First-principles data

At the r²SCAN level, La2CuZn4Si3 in P-4m2, No. 115 shows a Cu quadrupolar coupling constant C_Q (absolute value) of 20.4 MHz and a highest nuclear quadrupole resonance frequency of copper of 10.2 MHz.
At the r²SCAN level, PrBi2O4Cl in P4/mmm shows an O quadrupolar coupling constant C_Q (absolute value) of 4.74 MHz, a highest nuclear quadrupole resonance frequency of oxygen of 1.27 MHz, an electric field gradient (EFG) V_zz at chlorine nuclei of -0.58 ×10²¹ V/m², an EFG asymmetry parameter η at the Cl site of 0.00, a Cl quadrupolar coupling constant C_Q (absolute value) of 1.14 MHz and a highest nuclear quadrupole resonance frequency of chlorine of 0.571 MHz.
At the r²SCAN level, Ni2ZrSi in Cmcm, No. 63 shows a Zr quadrupolar coupling constant C_Q (absolute value) of 19.2 MHz, a highest nuclear quadrupole resonance frequency of zirconium of 5.73 MHz, an electric field gradient (EFG) V_zz at silicon nuclei of 1.20 ×10²¹ V/m² and an EFG asymmetry parameter η at the Si site of 0.07.
According to r²SCAN+U, Na2VCl6 in P21/c, No. 14 has a V quadrupolar coupling constant C_Q (absolute value) of 11.5 MHz and a highest nuclear quadrupole resonance frequency of vanadium of 2.46 MHz.
According to r²SCAN, Ba2LaBiO6 in R-3, No. 148 has a La quadrupolar coupling constant C_Q (absolute value) of 28.0 MHz, a highest nuclear quadrupole resonance frequency of lanthanum of 5.99 MHz, an electric field gradient (EFG) V_zz at bismuth nuclei of 0.61 ×10²¹ V/m², an EFG asymmetry parameter η at the Bi site of 0.00, a Bi quadrupolar coupling constant C_Q (absolute value) of 6.19 MHz and a highest nuclear quadrupole resonance frequency of bismuth of 1.03 MHz.
At the r²SCAN level, CaLa2Cu9 in R-3m, No. 166 shows a La quadrupolar coupling constant C_Q (absolute value) of 32.7 MHz and a highest nuclear quadrupole resonance frequency of lanthanum of 7.00 MHz.
According to r²SCAN+rVV10, CsCuHfTeSe2 in P21/m, No. 11 has a Cu quadrupolar coupling constant C_Q (absolute value) of 11.8 MHz, a highest nuclear quadrupole resonance frequency of copper of 5.92 MHz, an electric field gradient (EFG) V_zz at hafnium nuclei of -9.66 ×10²¹ V/m², an EFG asymmetry parameter η at the Hf site of 0.12, a Hf quadrupolar coupling constant C_Q (absolute value) of 787 MHz and a highest nuclear quadrupole resonance frequency of hafnium of 169 MHz.
According to r²SCAN, SrCuAu11 in C2/m, No. 12 has a Cu quadrupolar coupling constant C_Q (absolute value) of 15.8 MHz and a highest nuclear quadrupole resonance frequency of copper of 8.64 MHz.